Si3N4 (amorphous, 4.3 NH2 + 4.3 NH per nm²)
functional: r2SCAN ΔSCF on r2SCAN+rVV10 geometries
remark: its lab check passed, but had no case like this; one small patch, and a learned potential made the glass; the surface is metastable, as it has a lower form
core-level Si 2p3/2 binding energy (interior line, about 5 Å deep, from the vacuum level, calibrated to one measured line): 105.23 eV
core-level N 1s binding energy (interior line, about 5 Å deep, from the vacuum level, calibrated to one measured line): 401.02 eV

hydroxylated (-111) surface of monoclinic ZrO2, with 4.5 bridging OH groups per nm², reaction O-H* + HfI4 → O-HfI3* + HI, 1.33 nm² periodic slab, gas held at 10 Pa
functional: transition-state theory on ωB97M-V//r2SCAN+rVV10
remark: r2SCAN+rVV10 missed its lab check on sticking probabilities; a lower path may exist; other bonds change too
log10 of the reverse rate constant in s⁻¹ (250 °C): 12.5
log10 of the reaction probability per collision (250 °C): 0.0

aqueous-phase hydrolysis of the Ti-O linkage by water in the Ti(OH)3-OTi(OH)3 cluster representing TiO2, hydrolyzed in pure water, 3 more waters included explicitly
functional: ωB97M-V/SMD//B3LYP-D4
remark: this method missed its lab check; the metal has fewer neighbors than in many solids, so may react far more easily than its film; the metal may hold too few waters; ωB97M-V's barriers on metals are below measured ones; forms with a further bridge, which can be much lower, were left out
gas-phase electronic part of the Gibbs energy barrier at 25 °C: -30.2 kJ/mol
continuum solvation part of the Gibbs energy barrier at 25 °C: 18.5 kJ/mol
zero-point part of the Gibbs energy barrier at 25 °C: 7.2 kJ/mol
thermal enthalpy part of the Gibbs energy barrier at 25 °C: -4.3 kJ/mol
entropic (-TΔS) part of the Gibbs energy barrier at 25 °C: 55.2 kJ/mol

an isolated pair of neutral B and Kr atoms, lowest electronic state found, the interaction energy over the bare nuclei's repulsion
functional: scalar-relativistic r2SCAN
remark: not checked against measurements
screening function (0.125 Å apart): 0.413
screening function (0.15 Å apart): 0.358
screening function (0.2 Å apart): 0.274
screening function (0.25 Å apart): 0.219
screening function (0.3 Å apart): 0.181
screening function (0.35 Å apart): 0.149

V_O in a-In-Ga-Zn-O (In:Ga:Zn = 1:4:1), site average
functional: DD-PBE0 + transition-state theory with r2SCAN prefactors
remark: a learned potential made the glass; not checked against measurements
log10 of the lowest-barrier hop's rate per second (charge +2, the vacancy moves, at 100 °C): 2.9
log10 of the lowest-barrier hop's rate per second (charge +2, the vacancy moves, at 250 °C): 5.9
log10 of the lowest-barrier hop's rate per second (charge +2, the vacancy moves, at 400 °C): 7.6

amorphous mixed oxide of indium, gallium and zinc in the atomic proportions 4:2:3, O atom (bonded to 3 In and 1 Zn; 3.41 Å from the defect) at an O vacancy (charge +2; the missing O was bonded to 2 In, 1 Ga and 1 Zn; nearest metals Zn at 2.0 Å, In at 2.3 Å, In at 2.4 Å, Ga at 2.5 Å and Ga at 2.7 Å)
functional: HSE06 on r2SCAN geometries
remark: such values missed their lab check; a learned potential made the glass
quadrupole coupling C_Q of ¹⁷O: 4.32 MHz

amorphous mixed oxide of indium, gallium and zinc in the atomic proportions 1:3:2, O atom (bonded to 3 Ga and 1 Zn at 1.90 to 2.04 Å), pristine structure from quench run 1
functional: r2SCAN
remark: such values missed their lab check; a learned potential made the glass
quadrupole coupling C_Q of ¹⁷O: -1.08 MHz
field-gradient asymmetry η: 0.60

Sc + Mn system (two neutral atoms in free space), pair potential normalized to the Coulomb repulsion of the bare nuclei, lowest electronic state obtained
functional: scalar-relativistic r2SCAN
remark: not checked against measurements
screening function (1.1 Å apart): 0.00473
screening function (1.2 Å apart): 0.00295
screening function (1.3 Å apart): 0.00174
screening function (1.4 Å apart): 0.000904
screening function (1.5 Å apart): 0.000407
screening function (1.6 Å apart): 0.000148

gaseous SiHClBr, name: bromochlorosilyl radical
functional: B2GP-PLYP-D3(BJ)//ωB97X-D3(BJ)
remark: not checked against measurements
vertical ionization energy: 8.76 eV
vertical electron affinity: 1.47 eV
adiabatic electron affinity: 2.37 eV
anion vertical detachment energy: 3.09 eV

alpha-Ti (P63/mmc), Si migration by the vacancy mechanism, path: the lowest for long-range travel within one plane, on Ti's site, paired with a vacancy of Ti
functional: RPBE
remark: a rival form or path lies close; the same calculation in PBEsol missed its lab check
lowest principal value of the saddle's elastic dipole less the ground state's orientation average (positive if it expands the crystal): -0.7 eV
middle principal value of the saddle's elastic dipole less the ground state's orientation average (positive if it expands the crystal): -0.4 eV
highest principal value of the saddle's elastic dipole less the ground state's orientation average (positive if it expands the crystal): 8.3 eV

bare Ru(0001), reaction [C2H5O]* + HfCp(NMe2)3 → NMe2* + [C2H5O]Hf(C5H5)(NMe2)2 (HfCp(NMe2)3 = (cyclopentadienyl)tris(dimethylamido)hafnium) at a full inhibitor layer of ethanol (bound by EtOH → C2H5O* + ½ H2; 5.7 per nm²), less one molecule per cell,, 1.57 nm² cell, gas at 10 Pa
functional: transition-state theory on r2SCAN+rVV10
remark: not checked against measurements; from a constrained structure, not a true saddle; the products lie above the transition state; the separated products may be too high; with estimated vibrations
log10 of the net rate per site in s⁻¹, ignoring competing reactions (150 °C): -6.8
log10 of the net rate per site in s⁻¹, ignoring competing reactions (250 °C): -6.9
log10 of the net rate per site in s⁻¹, ignoring competing reactions (350 °C): -6.9

amorphous indium-gallium oxide (1:1 In:Ga), In atom (bonded to 6 O at 2.08 to 2.42 Å), pristine structure from quench run 4
functional: HSE06 on r2SCAN geometries
remark: such values missed their lab check, which had only other elements; a learned potential made the glass
quadrupole coupling C_Q of ¹¹⁵In: -284 MHz